{"formula": "trigonal CeCuGeH", "sg": "P3̄m1", "case": "(011̄2) face", "xc": "r²SCAN", "remark": "on (01−12), next to Ce and Ge", "adsorption energy ΔE_ads of H₂ dissociated into neighboring fragments, calculated with r2SCAN [eV]": -0.67}
{"formula": "rhombohedral Y₂Rh₃Ge", "sg": "R3̄m", "case": "(011̄2) face", "xc": "r²SCAN", "remark": "on (01−12), next to Rh and Y", "adsorption energy ΔE_ads of H₂ dissociated into neighboring fragments, calculated with r2SCAN [eV]": -0.51}
{"formula": "V2SiC", "sg": "P63/mmc", "case": "(10-10) surface", "xc": "r²SCAN", "remark": "on (10−10), next to V", "adsorption energy ΔE_ads of H₂ dissociated into neighboring fragments, calculated with r2SCAN [eV]": 0.37}
{"formula": "Ce7Ti4O6Se12", "sg": "Cm", "case": "(201) surface", "xc": "r²SCAN", "remark": "on the first side of (201), next to Se", "adsorption energy ΔE_ads of H₂ dissociated into neighboring fragments, calculated with r2SCAN [eV]": -0.47}
{"formula": "tetragonal FeCo₂Al₄", "sg": "I4/mmm", "case": "(101) face", "xc": "r²SCAN", "remark": "on the FeCoAl2 side of (101), next to Co and Fe", "adsorption energy ΔE_ads of H₂ dissociated into neighboring fragments, calculated with r2SCAN [eV]": -1.25}
{"formula": "hexagonal FeWN₂", "sg": "P6₃/mmc", "case": "(101̄3) face", "xc": "r²SCAN", "remark": "on (10−13), next to W", "adsorption energy ΔE_ads of H₂ dissociated into neighboring fragments, calculated with r2SCAN [eV]": -2.32}
{"formula": "orthorhombic Ca₄Al₂N", "sg": "Cmmm", "case": "(010) face", "xc": "r²SCAN", "remark": "on the Ca2N side of (010), next to Ca and N", "adsorption energy ΔE_ads of H₂ dissociated into neighboring fragments, calculated with r2SCAN [eV]": -1.93}
{"formula": "ZnBeGe2N4", "sg": "Pc", "case": "(010) surface", "xc": "r²SCAN", "remark": "on (010), next to Ge and N", "adsorption energy ΔE_ads of H₂ dissociated into neighboring fragments, calculated with r2SCAN [eV]": -2.29}
{"formula": "monoclinic Cu₂CdGeTe₃S", "sg": "Cm", "case": "(010) face", "xc": "r²SCAN", "remark": "on (010), next to Cd, Cu and Te", "adsorption energy ΔE_ads of H₂ dissociated into neighboring fragments, calculated with r2SCAN [eV]": 0.47}
{"formula": "rhombohedral Sc₈N₅", "sg": "R3̄m", "case": "(0001) face", "xc": "r²SCAN", "remark": "on (0001), next to Sc", "adsorption energy ΔE_ads of H₂ dissociated into neighboring fragments, calculated with r2SCAN [eV]": -2.39}
{"formula": "rhombohedral Nb₃O", "sg": "R3̄c", "case": "(101̄4) face", "xc": "r²SCAN", "remark": "on (10−14), next to Nb", "adsorption energy ΔE_ads of H₂ dissociated into neighboring fragments, calculated with r2SCAN [eV]": -1.95}
{"formula": "monoclinic Ag₂HgGeTe₃S", "sg": "Cm", "case": "(010) face", "xc": "r²SCAN", "remark": "on (010), next to Ag, Hg and Te", "adsorption energy ΔE_ads of H₂ dissociated into neighboring fragments, calculated with r2SCAN [eV]": 0.64}